Formula	Space group	System	Theory	Remark	Magnetization M [Bohr magnetons per atom]
CuMnO₂	P-1, triclinic	+0.5% uniaxial strain along [100]	PBEsol+U	-	0.00
Co₇Sn	Fm-3m, cubic	-	OFR2	-	1.30
RhNi₃Cu₄	I4/mmm, tetragonal	-	PBEsol+SOC	-	0.17
HfTaV₂O₆	R3, rhombohedral	-	BEEF-vdW	not the ground state	0.50
BaIrSiO6	P312	+6.75% shear strain between [0001] and [11-20]	r²SCAN	-	0.32
SrMnSb	P4/nmm, tetragonal	at 4.5 GPa	PBEsol	-	1.24
PtNi₂CuCo₄	P4mm, tetragonal	-	PBEsol	-	1.05
Ca₂LuRuO₆	C2/m, monoclinic	-	v2-sregTM	-	0.30
NpSO5	-	sheet	r²SCAN	-	0.14
TiCoCu	I4mm, tetragonal	+0.8% biaxial strain in the (001) plane	r2SCAN-L	-	0.17
Ni₁₂In₂AlGa	I4/mmm, tetragonal	-	PBEsol	-	0.17
TbNiC₂	Amm2, orthorhombic	-	r²SCAN	-	1.53